Simulation summary

- Mg substituting for Ga paired with O substituting for N at the 180° domain wall on (10-10) in wurtzite GaN, IDB* inversion domain boundary, zigzag, net defect charge 0e, x, y, z = (0.333, 0.667, 0) and (0.333, 0.667, -0.5) in the nonpolar parent phase, one defect in every 99 Å² of boundary: r²SCAN+rVV10 distance from O to its nearest bonded neighbour in the preferred domain 1.98 angstrom, Bader charge of O in its preferred domain -1.42 e
- freestanding ZrO2 membrane with (111) faces and 3 cation layers, derived from the polar oIII polymorph (Pca2_1), P ∥ c, OH⁻(ads) on the P+ face and H⁺(ads) on the P− face, 1 of each per 46 Å² cell: r²SCAN+rVV10 (remark: not checked against measurements) average cation–OH bond length for 2-fold coordinated OH on the positive polar surface 2.27 angstrom, Bader charge averaged over OH species bonded to 2 cations at the surface with positive bound charge -0.70 e
- WF6 adsorbed on the hydroxylated (010) surface of β-Ga2O3 bearing 5.8 terminal OH/nm² and 5.8 bridging OH/nm², coverage 0.73 per nm², reacted: WOF6 (with O from the surface, on Ga): HSE06-D3//r²SCAN+rVV10 (remark: not checked against measurements; other products may be lower) reactive chemisorption energy, gas-phase reference (negative = exothermic) -1.68 eV
- OH-covered Cu2O(100) (5.6 bridging OH per nm²), a model for native Cu oxide, WCl5 adsorbed, surface cell area 1.43 nm², p = 10 Pa: transition-state theory on HSE06-D3(BJ)//r²SCAN+rVV10 (remark: not checked against measurements; a lower, reacted state exists; an electron probably moves on adsorption; includes a rearrangement of the surface; its electronic state is in doubt) log10 θeq of the intact molecule at 250 °C, neglecting reactions 0.0
- H3O⁺-assisted cleavage of the Si-O bond in the HSQ model cluster SiH3-OSiH3 by aqueous HF, 3 additional explicit water molecules, 1 M preassociated etchant, associative pathway: ωB97M-V/C-PCM//B3LYP-D4 (remark: this method missed its lab check) largest free energy barrier at 25 °C measured from the reactants or any preceding minimum 65.8 kJ mol⁻¹, log10 k (Eyring, per bond, k in s⁻¹, 25 °C, 1 M preassociated etchant) 1.3
- oxygen monovacancy in the near-interface region of nitrogen-incorporated SiO2 on the 4H-SiC polar faces, in amorphous SiO2, 3.9 Å from interface 1 (nitrided SiO2 on Si-face 4H-SiC(0001)), site bonded to 2 Si: DFT-r2SCAN (remark: one site in one model; shallow levels aren't counted) stable charge state q for all Fermi levels in the 4H-SiC gap 0.00 e
- polar orthorhombic (Pca21) Hf0.5Zr0.5O2 with Ge on 6.25% of the cation sites and uncompensated vacancies on 1.56% of the O sites, stress-free, one quasi-random Hf15Zr15Ge2O63 cell: DFT-HSE06 (remark: not checked against measurements) calculated band gap (counting any defect levels) 3.8 eV
- α-cristobalite SiO2(101) with 4.9 single silanols per nm², band of the O-H stretch of weakly hydrogen-bonded OH bonded to Si (one mode per cell) at the reacting site after the step O-H* + SiMe2(NMe2)2 → O-SiMe2(NMe2)* + HNMe2, 1.6 nm² cell: DFT-PBEsol (remark: not checked against measurements; the product may have lower forms) per-cell infrared absorption intensity for light polarized normal to the surface 4.2 km/mol